Simulation summary

Q: What does SevenNet-0 (machine-learned potential) give for MgLiNaGeO<sub>4</sub> [C2/m] (2 + 2 superlattice)?
A: The average volume per atom is 10.1 Å³/atom.